First-principles data

## glassy As₂Se₃, reaction Se-Se + H2O → Se-OH + H-Se of one molecule with one Se-Se bond, at one 2.46 Å bond picked for a low transition state, with the attacked Se bonded to 1 As and 1 Se, and the leaving Se to 1 As and 1 Se at an angle of 80° to the bond
r2SCAN+rVV10 results
remark: a learned potential made the glass
theoretical gap of the cell at Γ (before the molecule comes): 1.40 eV
theoretical gap of the cell at Γ (with the molecule beside it, before it reacts): 1.36 eV
theoretical gap of the cell at Γ (at the transition state): 1.37 eV
theoretical gap of the cell at Γ (in the product): 1.42 eV

## glassy La₂O₃, reaction La-O + NH3 → La-NH2 + H-O of one molecule with one La-O bond, at one 2.46 Å bond picked as typical, with the attacked La bonded to 7 O, and the leaving O to 4 La at angles of 104°, 106° and 135° to the bond
PBE0-D3(BJ) on r2SCAN+rVV10 geometries results
remark: a learned potential made the glass; the attacked bond doesn't fully break
theoretical gap of the cell at Γ (at the transition state): 5.73 eV
theoretical gap of the cell at Γ (in the product): 5.75 eV

## B/P co-doped amorphous silica (3 B and 2 P per 14 Si, Si₂₈B₆P₄O₇₅ supercell), reaction Si-O + CH3OH → Si-OCH3 + H-O of one molecule with one Si-O bond, at one 1.64 Å bond picked for a low product, with the attacked Si bonded to 4 O, and the leaving O to 1 P and 1 Si at an angle of 137° to the bond
PBE0-D3(BJ) on r2SCAN+rVV10 geometries results
remark: the glass is a bond-switching model
theoretical gap of the cell at Γ (before the molecule comes): 7.63 eV
theoretical gap of the cell at Γ (with the molecule beside it, before it reacts): 7.17 eV
theoretical gap of the cell at Γ (at the transition state): 7.46 eV
theoretical gap of the cell at Γ (in the product): 7.62 eV

## SiN:H (Si-rich, amorphous, H content 13 at.%, model Si₅₂N₅₆H₁₆), reaction Si-Si + H2 → Si-H + H-Si of one molecule with one Si-Si bond, at one 2.26 Å bond picked for a low transition state, with the attacked Si bonded to 3 N and 1 Si, and the leaving Si to 3 N and 1 Si at angles of 96°, 109° and 122° to the bond
PBE0-D3(BJ) on r2SCAN+rVV10 geometries results
remark: the glass is a bond-switching model; a higher saddle may lie on the way
theoretical gap of the cell at Γ (at the transition state): 3.92 eV

## glassy Al₂SiO₅, reaction Al-O + HCl → Al-Cl + H-O of one molecule with one Al-O bond, at one 1.75 Å bond picked as typical, with the attacked Al bonded to 4 O, and the leaving O to 1 Si and 2 Al at angles of 116° and 150° to the bond
PBE0-D3(BJ) on r2SCAN+rVV10 geometries results
remark: a learned potential made the glass; the attacked bond doesn't fully break; a higher saddle may lie on the way
theoretical gap of the cell at Γ (at the transition state): 6.44 eV

## glassy Nb₂O₅, reaction Nb-O + H2S → Nb-SH + H-O of one molecule with one Nb-O bond, at one 1.83 Å bond picked for a low product, with the attacked Nb bonded to 5 O, and the leaving O to 2 Nb at an angle of 109° to the bond
PBE0-D3(BJ) on r2SCAN+rVV10 geometries results
remark: a learned potential made the glass; the attacked bond doesn't fully break
theoretical gap of the cell at Γ (at the transition state): 4.66 eV
theoretical gap of the cell at Γ (in the product): 4.16 eV

## glassy Ta₃N₅, reaction Ta-N + HBr → Ta-Br + H-N of one molecule with one Ta-N bond, at one 2 Å bond picked for a low transition state, with the attacked Ta bonded to 5 N, and the leaving N to 3 Ta at angles of 113° and 137° to the bond
PBE0-D3(BJ) on r2SCAN+rVV10 geometries results
remark: a learned potential made the glass; the molecule splits at another bond first; the attacked bond doesn't fully break
theoretical gap of the cell at Γ (in the product): 2.96 eV

## glassy La₂Si₂O₇, reaction Si-O + HCl → Si-Cl + H-O of one molecule with one Si-O bond, at one 1.6 Å bond picked for a low transition state, with the attacked Si bonded to 4 O, and the leaving O to 1 Si and 2 La at angles of 95° and 116° to the bond
PBE0-D3(BJ) on r2SCAN+rVV10 geometries results
remark: a learned potential made the glass; the molecule falls apart with no barrier; the attacked bond doesn't fully break
theoretical gap of the cell at Γ (in the product): 6.55 eV

## amorphous Y2O3, reaction Y-O + HBr → Y-Br + H-O of one molecule with one Y-O bond, at one 2.28 Å bond picked for a low transition state and for a low product, with the attacked Y bonded to 5 O, and the leaving O to 4 Y at angles of 92°, 92° and 132° to the bond
PBE0-D3(BJ) on r2SCAN+rVV10 geometries results
remark: a learned potential made the glass
theoretical gap of the cell at Γ (before the molecule comes): 6.05 eV

## glassy InGaZnO₄, reaction Zn-O + H2S → Zn-SH + H-O of one molecule with one Zn-O bond, at one 2 Å bond picked for a low transition state, with the attacked Zn bonded to 4 O, and the leaving O to 1 Ga, 2 Zn and 1 In at angles of 111°, 120° and 122° to the bond
PBE0-D3(BJ) on r2SCAN+rVV10 geometries results
remark: a learned potential made the glass
theoretical gap of the cell at Γ (before the molecule comes): 3.24 eV
theoretical gap of the cell at Γ (with the molecule beside it, before it reacts): 3.20 eV

## glassy LaAlO₃, reaction Al-O + H2S → Al-SH + H-O of one molecule with one Al-O bond, at one 1.76 Å bond picked as typical, with the attacked Al bonded to 4 O, and the leaving O to 2 Al and 1 La at angles of 120° and 134° to the bond
PBE0-D3(BJ) on r2SCAN+rVV10 geometries results
remark: a learned potential made the glass; the molecule falls apart with no barrier; the attacked bond doesn't fully break
theoretical gap of the cell at Γ (in the product): 5.71 eV

## glassy In₂O₃, reaction In-O + HBr → In-Br + H-O of one molecule with one In-O bond, at one 2.07 Å bond picked for a low transition state and for a low product, with the attacked In bonded to 5 O, and the leaving O to 3 In at angles of 93° and 115° to the bond
PBE0-D3(BJ) on r2SCAN+rVV10 geometries results
remark: a learned potential made the glass; the molecule splits at another bond first; the attacked bond doesn't fully break
theoretical gap of the cell at Γ (in the product): 3.00 eV

## Si₄₀O₄₀N₁₈C₁₀H₁₄ model of amorphous SiOCN with 11 at.% hydrogen, reaction Si-O + CH3OH → Si-OCH3 + H-O of one molecule with one Si-O bond, at one 1.63 Å bond picked for a low transition state, with the attacked Si bonded to 4 O, and the leaving O to 2 Si at an angle of 144° to the bond
PBE0-D3(BJ) on r2SCAN+rVV10 geometries results
remark: the glass is a bond-switching model
theoretical gap of the cell at Γ (before the molecule comes): 6.46 eV
theoretical gap of the cell at Γ (with the molecule beside it, before it reacts): 6.43 eV
theoretical gap of the cell at Γ (at the transition state): 6.41 eV
theoretical gap of the cell at Γ (in the product): 6.45 eV

## Si₃₀C₁₀O₅₅H₃₀ model of organosilicate glass (SiCOH) with a methyl-to-silicon ratio of 1:3, reaction Si-CH3 + CH3OH → Si-OCH3 + CH4 of one molecule with one Si-CH3 bond, at one 1.83 Å bond picked as typical, with the attacked Si bonded to O at 1.61, O at 1.63, O at 1.65 and C at 1.83 Å, and the leaving C to 3 H and 1 Si at angles of 110°, 111° and 112° to the bond
PBE0-D3(BJ) on r2SCAN+rVV10 geometries results
remark: the glass is a bond-switching model
theoretical gap of the cell at Γ (before the molecule comes): 8.08 eV
theoretical gap of the cell at Γ (with the molecule beside it, before it reacts): 6.91 eV
theoretical gap of the cell at Γ (at the transition state): 7.14 eV
theoretical gap of the cell at Γ (in the product): 7.82 eV

## glassy ZrO₂, reaction Zr-O + HBr → Zr-Br + H-O of one molecule with one Zr-O bond, at one 2.38 Å bond picked as typical, with the attacked Zr bonded to 6 O, and the leaving O to 4 Zr at angles of 86°, 92° and 92° to the bond
PBE0-D3(BJ) on r2SCAN+rVV10 geometries results
remark: a learned potential made the glass
theoretical gap of the cell at Γ (before the molecule comes): 5.95 eV

## glassy SnO₂, reaction Sn-O + H2O → Sn-OH + H-O of one molecule with one Sn-O bond, at one 2.22 Å bond picked as typical, with the attacked Sn bonded to 7 O, and the leaving O to 3 Sn at angles of 113° and 139° to the bond
PBE0-D3(BJ) on r2SCAN+rVV10 geometries results
remark: a learned potential made the glass; the attacked bond doesn't fully break
theoretical gap of the cell at Γ (at the transition state): 2.82 eV
theoretical gap of the cell at Γ (in the product): 2.85 eV